Within DFT-LDA, WNb (Pm3̄m) is found to have a mean density of states in a window of roughly ±0.2 eV centred on EF of 0.543 states/eV per atom, an avg. Fermi velocity vF of 8.832 10⁵ m/s, a directionally averaged bare plasma frequency of 8.585 eV and a ρ0λ averaged over transport directions of 6.460 10⁻¹⁶ Ω m².
Within r2SCAN meta-GGA, TaRhCo2 (P4/mmm) is found to have a mean density of states in a window of roughly ±0.2 eV centred on EF of 0.638 states/eV per atom and an avg. Fermi velocity vF of 3.547 10⁵ m/s.